PBEsol on HSE06 geometries gives the O_C–F_i complex in 4H-carborundum in #186 (4H polytype, charge 0, spin 1/2, on the quasi-cubic site of C, about Cs symmetry, nucleus: Si with 3 C at 1.84 to 1.85 Å and 1 F at 1.98 Å, with the most spin) a net spin on the atom (in its Voronoi cell) of 0.249 electrons.

r2SCAN on HSE06 geometries gives Sc_i in elemental silicon (Si) (charge 0, spin 3/2, about Td symmetry, nucleus: Si with 4 Si at 2.34 to 2.35 Å, 4.54 Å from the atom with the most spin, mean of 12 alike) (remark: the ground state is unsure; sensitive to the k-mesh) a net spin on the atom (in its Voronoi cell) of 0.016 electrons.